r²SCAN gives Sn_Si at the (131) twin boundary in C54 TiSi2 (on the Si site 0.5 Å from the boundary plane, 1 solute atom per 0.73 nm², a < b < c setting) (remark: not checked against measurements) an E_seg vs. substitutional solute in bulk TiSi2 (E_seg < 0: segregation favored) of -0.11 eV.